DFT results

trigonal Al3P2As (space group P3m1), [0001] axis strained uniaxially by +1.5%
functional: DFT-PBEsol
V/N: 21.4 Å³ per atom

monoclinic ordered In0.25Ga0.25Al0.5N (space group Cm)
functional: PBEsol+D3
computed min. direct gap: 1.715 eV

HfSnSe4, sheet
functional: DFT (LDA)
work function Φ: 6.01 eV

monoclinic SnGaScMgN4 (space group Pm)
functional: DFT-r2SCAN
mean clamped-ion dielectric constant: 5.757